Simulation summary

Crystal	Symmetry	System	Theory	Remark	Result
loss of one H atom from adsorbed CH$_{2}$C(CH$_{2}$)N to the surface, forming CH$_{2}$C(CH)N* and H*, on Al-terminated CuAl$_{2}$(001) (θ phase)	-	-	r2SCAN+rVV10//rev-vdW-DF2	not checked against measurements; the surface itself rearranges	energy change of the surface reaction, each species adsorbed on its own 1.25 eV
4H-silicon carbide	-	substitutional Te on the C site, 4H polytype, quasicubic carbon site, +2 charge state, defect density 1 × 10²⁰ cm⁻³, without phonon-electron scattering, orientational average	HSE06 (partly with r2SCAN force constants) + T-matrix and Boltzmann transport	the same calculation in r2SCAN missed its lab check on dopants that give free carriers; the defect's scattering is probably a little low; from a small supercell, whose images affect the defect strongly	κ$_{ph}$ at room temperature for a 20 nm phonon-boundary scattering length 24.1 W/(m·K); κ$_{ph}$ at room temperature for a 100 nm phonon-boundary scattering length 48.9 W/(m·K); κ$_{ph}$ at room temperature for a 1000 nm phonon-boundary scattering length 76.6 W/(m·K)
C	Fd-3m	O on C's site next to a vacancy of C, charge -2, spin 1, about Cs symmetry, nucleus: C with 4 C at 1.54 to 1.55 Å, 4.42 Å from the atom with the most spin, mean of 2 alike	r2SCAN on HSE06 geometries	-	spin density integrated over the atom's Voronoi cell 0.027 electrons
aqueous cleavage of the Si-O bond of SiF-O at a corner of the cage Si4O6, whose other corners bear H (a cluster model of SiO2) by acid hydrolysis with H3O⁺	-	microsolvated by 3 additional waters, etchant at 1 mol L⁻¹, second alternative to the lowest-energy path found, associative mechanism	ωB97M-V/C-PCM//B3LYP-D4	this method missed its lab check; probably too high, as the hydronium must stay beside the bond	Gibbs energy of activation at 25 °C taken as the largest increase from the reactants or any preceding minimum 87.2 kJ/mol